Simulation summary

## elementary step *NH2 + *O → *NH + *OH on the Si-terminated (011) surface of IrSi (b < a < c setting)
harmonic transition-state theory on RPBE//rev-vdW-DF2 results
remark: a lower minimum lies just before the saddle
log10(k_f/s⁻¹) at 200 °C, per site at unit coverages: 10.9
log10(k_f/s⁻¹) at 300 °C, per site at unit coverages: 11.0
log10(k_f/s⁻¹) at 400 °C, per site at unit coverages: 11.1